r2SCAN+rVV10 gives a 4-atom Sb cluster on monolayer MoSe2 (lowest flat-lying form) a shortest Sb-Sb distance in the cluster of 2.77 Å, a nearest-neighbor distance to a surface Se atom of 3.62 Å, a net Bader charge of the cluster of 0.12 e, a Hirshfeld net spin population N↑ − N↓ of the cluster of 0.0 μ_B and a metal–support adhesion energy of the whole cluster, with the free cluster held in its adsorbed shape (positive if bound) of 0.73 eV.
r2SCAN+rVV10 predicts that Sb3 cluster adsorbed on clean GaAs(110) (minimum-energy piled-up or vertical arrangement) has a shortest Sb-Sb distance in the cluster of 2.72 Å, a nearest-neighbor distance to a surface As atom of 2.59 Å, a net Bader charge of the cluster of 0.07 e, a Hirshfeld net spin population N↑ − N↓ of the cluster of 0.8 μ_B and a metal–support adhesion energy of the whole cluster, with the free cluster held in its adsorbed shape (positive if bound) of 2.86 eV.